Calculated properties

| Formula | Symmetry | Theory | Result |
|---|---|---|---|
| La$_{6}$In$_{2}$Al | #189 | r²SCAN | saturation magnetisation μ_0M_s 0.12 T; Fermi-level spin polarization 87 % |
| CrV$_{2}$O$_{5}$ | #9 | r2SCAN+U | saturation magnetisation μ_0M_s 0.86 T |
| LiBaNpF$_{8}$ | #1 | r2SCAN+U | saturation magnetisation μ_0M_s 0.14 T |
| U$_{2}$Mo$_{3}$Si$_{4}$ | #14 | r²SCAN | saturation magnetisation μ_0M_s 0.32 T; Fermi-level spin polarization 32 % |